According to PET-OMat-S (machine-learned potential), CdSiPBi (space group I2₁2₁2₁, No. 24) (+2.4% [010] uniaxial strain) has a lowest zone-centre optic mode frequency (negative when imaginary) of 33.54 cm⁻¹. At the r²SCAN level, Cu₂GaPSe₄ (space group I4̄2m, No. 121) shows a lowest zone-centre optic mode frequency (negative when imaginary) of 43.22 cm⁻¹.